Computed values

At the DFT (r2SCAN) level, BiRhLa (No. 62) shows a density of states at the Fermi level of 0.89 per eV per atom.
At the DFT (r2SCAN) level, AuLaSr2 (No. 99) shows a DOS at EF with SOC of 0.65 per eV per atom.
At the r2SCAN+rVV10 level, C13H10ClN3O3 (No. 2) shows an electron occupation of the 2p subshell per nitrogen atom of 3.5, a band center ε_2p − E_VBM of occupied N states of -4.34 eV, an electron occupation of the 3p subshell per chlorine atom of 5.0 and a band center ε_3p − E_VBM of occupied Cl states of -3.27 eV.
At the DFT (r2SCAN) level, SnCu4Hf (No. 216) shows a real permittivity ε′ at 633 nm of -18 and an imaginary part of the dielectric constant at a wavelength of 633 nm of 30.
According to DFT (r2SCAN), Zn4AgMg5 (No. 123) has a mean atomic volume of 17.5 Å³ per atom.
At the DFT (r2SCAN) level, RhLaSr2 (No. 129) shows a B0 of 22 GPa.
According to DFT (r2SCAN), Pt3Ni2Ge (No. 65) has a formation energy of -0.18 eV atom⁻¹.
At the DFT (r2SCAN) level, rubidium selenate (Rb2SeO4) (No. 62) shows a B0 of 27 GPa.
At the DFT (r2SCAN) level, Ni7Si3 (No. 12) shows a stiffness matrix element C11 of 337 GPa, a stiffness matrix element C12 of 205 GPa, a stiffness matrix element C13 of 144 GPa, a stiffness matrix element C22 of 308 GPa, a stiffness matrix element C23 of 137 GPa and a stiffness matrix element C33 of 347 GPa.
At the r2SCAN+rVV10 level, Rb2BrF (No. 129) shows a conduction-band density-of-states effective mass of 0.46 m_e, a CB effective density of states at 300 K of 7.7e+18 per cm³, a ΔE to next CB of 1.20 eV, a mh* of 5.6 m_e, a m*_DOS,h of 14 m_e and an effective density of states for holes at T = 300 K of 1.4e+21 per cm³.
At the DFT (r2SCAN) level, GaHf3CN (No. 164) shows a density of states at the Fermi level of 0.30 per eV per atom.
At the DFT (r2SCAN) level, NpUAc2N6 (No. 225) shows a mean atomic volume of 15.8 Å³ per atom.
At the DFT (r2SCAN) level, Pt3Sr2O8 (No. 166) shows a conduction-band density-of-states effective mass of 7.8 m_e, a CB effective density of states at 300 K of 5.5e+20 per cm³, a ΔE to next CB of 0.46 eV, a mh* of 2.2 m_e, a m*_DOS,h of 2.2 m_e and an effective density of states for holes at T = 300 K of 8.3e+19 per cm³.
According to hybrid DFT (HSE06), CrCuFrTe3 (No. 11) has a calculated E_gap of 0.00 eV.
According to DFT (r2SCAN), Al2Pt2Co2MnTi (No. 115) has a density of states at the Fermi level of 0.26 per eV per atom.
According to DFT (r2SCAN), CaLaGe2 (Amm2) has a shear modulus μ of 39.6 GPa, an E-modulus of 97.4 GPa, a negative ratio of transverse to axial strain of 0.23, a density of 5.21 g cm⁻³, a bulk modulus of elasticity of 59.8 GPa and an A^U of 0.27.